r2SCAN run on Zr5Sb3S (P63/mcm) finished: formation energy = -1.1 eV/atom